compound	symmetry	case	method	remark	result
OSG (SiCOH) with two methyl groups per three Si atoms (modeled as Si27C18O45H54)	-	one NO molecule, bottleneck of one cell, d(center–nearest atom) = 1.71 Å in the unperturbed host, guest–host d_min = 2.52 Å for O···H	r²SCAN on r²SCAN+rVV10 geometries	not checked against measurements; the glass is a bond-switching model; the search can miss sites where the gas takes an electron or reacts; what the saddle joins is unconfirmed; the top is approximate, as no saddle converged	bottleneck energy of the easiest permeation path through the glass, relative to the permeant in vacuum 0.24 eV; E_a for diffusion (highest transition state on the easiest route through the glass vs. the most stable site) 0.34 eV
amorphous InGaZnO4 with a low mass density of 5.24 g cm⁻³	-	O atom (bonded to 1 In and 2 Ga; 3.96 Å from the defect) at an O vacancy holding one H (charge +1; as H on metal; the missing O was bonded to 1 In, 1 Ga and 1 Zn; nearest metals Zn at 1.8 Å, In at 2.0 Å, Ga at 2.8 Å, Zn at 3.0 Å and Zn at 3.3 Å)	DFT (r2SCAN)	such values missed their lab check; a learned potential made the glass; the structure isn't a minimum in HSE06	¹⁷O QCC (C_Q) 5.91 MHz; quadrupole asymmetry parameter η 0.32
amorphous sp²-bonded BN	-	reaction B-N + NH3 → B-NH2 + H-N of one molecule with one B-N bond, at one 1.51 Å bond picked for a low transition state and for a low product, with the attacked B bonded to 3 N, and the leaving N to 3 B at angles of 105° and 135° to the bond, with the molecule beside it, before it reacts	r²SCAN+rVV10	the glass is a bond-switching model; the molecule is no longer intact at the start	QTAIM charge of the attacked B center 2.28 e; leaving N Bader charge -2.15 e; Bader effective charge of the N atom originating from the molecule -1.52 e; q_Bader(transferred H) 0.46 e
HfO2(-111) (monoclinic, hydroxylated, 2.3 terminal OH nm⁻² + 2.3 bridging OH nm⁻²)	-	O atom (in C2H7HfO3; bonded to C and Hf, and to Hf of the surface; one of 2 alike) of the adsorbed product of the step O-Hf(OMe)3* + H2O → O-Hf(OH)(OMe)2* + MeOH (earlier: Hf(OMe)4 monomer binds at O-H and loses OMe as MeOH), surface concentration Γ = 0.76 nm⁻²	HSE06 ΔSCF on r²SCAN+rVV10 geometries	its lab check passed, but had no case like this; the product may have lower forms	O 1s XPS binding energy referred to the vacuum level of the surface before adsorption and calibrated to a single measured peak 536.94 eV; ΔE_B(O 1s) relative to the substrate line 1.74 eV
SiBCN (amorphous, 8 at% H, model formula Si28B24N54C8H10)	-	one CO molecule, lowest-energy site in one cell, centered 2.71 Å from the nearest atom of the pristine glass, shortest contact C–H 2.39 Å	PBE0-D3(BJ) on r²SCAN+rVV10 geometries	not checked against measurements; the glass is a bond-switching model; for the intact gas, which may also react with the glass	dissolution energy (referenced to the free gas, negative if favorable) -0.33 eV
dissociation of an isolated MoClBr2 molecule into MoBr2 and Cl⁻ upon capture of a free electron	-	-	ωB97M-V//ωB97X-D3(BJ)	not checked against measurements	reaction threshold energy from thermochemistry at 0 K 0.30 eV
β-Si3N4	P63/m	interstitial Si, net spin 1 μB at charge -3 and 0 μB at charge -4, in a metastable form at charge -3	hybrid DFT (HSE06)	an unsure charge correction; such values missed their lab check	emission FWHM at 0 K for hole capture in charge state -4 0.60 eV
gas-phase dissociative electron attachment e⁻ + MgCl(SMe) → Mg(SMe) + Cl⁻	-	-	CCSD(T)//ωB97X-D3(BJ)	not checked against measurements	reaction threshold energy from thermochemistry at 0 K 1.26 eV
BH3 adsorbed on OH-terminated amorphous SiO2 (4.1 OH nm⁻²)	-	coverage 0.69 per nm², reacted: split into BH2 (on O) and H (on Si), 1 B-H bond opened	HSE06-D3//r²SCAN+rVV10	the same calculation in r2SCAN+rVV10 missed its lab check; one small patch, and a learned potential made the glass; counts from the monomer, though the vapour can be largely dimers; the surface is metastable, as it has a lower form; other products may be lower	reactive adsorption energy relative to the gas-phase molecule (negative = exothermic) -1.41 eV
rutile TiO2	P42/mnm, No. 136	Cu_i defect	DD-RSH-CAM	-	d_min(Cu–O), q = +3 1.83 Å; d_min(Cu–O), q = +2 1.83 Å; d_min(Cu–O), q = 0 1.94 Å
the reaction AlH2(Cp)* → AlH2* + (Cp)* on Al-terminated RuAl(100)	-	-	RPBE//rev-vdW-DF2	this method puts whole depositions too far uphill	reaction energy at infinite separation of the adsorbed species 0.14 eV
complexation reaction [WO2(C3H3O4)(OH)(H2O)] + C3H4O4 ⇌ [WO2(C3H3O4)2(H2O)] + H2O in aqueous medium	-	ligand, in any protonation state: malonate	ωB97M-V/SMD//B3LYP-D4 with 12 explicit outer waters	not checked against measurements, and ωB97M-V/SMD's mean absolute error on binding constants is 1.8 log units; a species often fell apart among outer waters	log K_eq at 25 °C -0.5; standard reaction Gibbs energy at 25 °C 2.9 kJ mol⁻¹